Si: silicon with 2 As added and 3 Si removed, structure 2dba79 was studied in PBEsol, where its energy relative to the starting structure equals -0.88 eV.
HfO2: the (−111) surface of monoclinic HfO2 with 2 F and 2 H added, and 1 O removed, structure ead333 was studied in PBEsol, where its energy relative to the starting structure equals -2.60 eV.